First-principles data

a free-standing (001) film of 8 cation layers cut from tetragonal (P42/nmc) HfO2, indexed on a 3.6 × 3.6 × 5.2 Å cell, with 2 × (O replaced by 2 F) on each face per 25 Å² cell
functional: r²SCAN on r²SCAN+rVV10 geometries
remark: not checked against measurements
energy of the crystal that it was cut from relative to the bulk monoclinic (P21/c) phase: 147.5 meV per cation

free-standing Hf₀.₅Zr₀.₅O₂ slab (parent phase: polar orthorhombic Pca21, orientation: (001), cation layers: 4), polar axis c, Hf and Zr in alternate planes, bare, faces named by its polarization as cut
functional: r²SCAN+rVV10
remark: not checked against measurements
energy of the crystal that it was cut from relative to the bulk monoclinic (P21/c) phase: 39.3 meV per cation

a free-standing (111) film of 5 cation layers cut from polar orthorhombic (Pca21) ZrO2, polar axis c, with 1 × (O added as a peroxide) on each face per 46 Å² cell
functional: r²SCAN+rVV10
remark: not checked against measurements
energy of the crystal that it was cut from relative to the bulk monoclinic (P21/c) phase: 34.8 meV per cation